Simulation summary

cubic spinel ZnGa2O4 by optB88-vdW => computed min. direct gap 2.841 eV